Simulation summary

* orthorhombic Au4Na2KCs [Pmmm], (1+1) SL: DFT-PBEsol E_f -0.15 eV per atom